Simulation summary

Task: estimate the optB88-vdW//r2SCAN+rVV10 result for H2 adsorbed on a full inhibitor layer of (diethylamino)trimethylsilane (bound by SiMe3(NEt2) + H* → SiC3H9* + C4H11N; 2.8 per nm²) on amorphous SiO$_{2}$ with 4.1 OH/nm² (1.45 nm² surface unit cell) (remark: r2SCAN+rVV10 missed its lab check on layers' densities and losses; one patch of a glass that a learned potential made; the slab has a lower form).
Answer: E$_{ads}$ of the molecule (negative = bound) -0.05 eV

Task: estimate the r2SCAN+rVV10 result for bis(ethylcyclopentadienyl)ruthenium adsorbed on a full inhibitor layer of benzotriazole (bound by benzotriazole + NH2* → C6H4N3* + NH3; 3.4 per nm²), less one molecule per cell, on amorphous Si3N4 with 4.3 NH2 and 4.3 NH per nm² (1.16 nm² cell) (remark: not checked against measurements; one patch of a glass that a learned potential made; the slab has a lower form).
Answer: E$_{ads}$ of the molecule (negative = bound) -1.10 eV